An O atom (in C6H20HfLaN3O2; bonded to 2 H and La; donating an H bond to O) of the adsorbed product of the step La-O-H* + Hf(NMe2)4 → La-O-Hf(NMe2)3* + HNMe2 (earlier: LaCp3 binds at O-H and loses Cp as CpH, then H2O replaces the grafted group's Cp with OH, releasing CpH (twice)) on α-cristobalite SiO2(101) with 4.9 single silanols per nm² (coverage 0.61 per nm²) was studied in HSE06 ΔSCF on r²SCAN+rVV10 geometries (remark: its lab check passed, but had no case like this; the product may have lower forms; less sure, as electrons probably drifted into a level that the hole pulls down), where its core-level O 1s binding energy (from the vacuum level of the adsorbate-free surface, calibrated to one measured line) equals 539.57 eV and its core-level O 1s binding-energy shift (relative to the substrate's own line) equals 1.62 eV.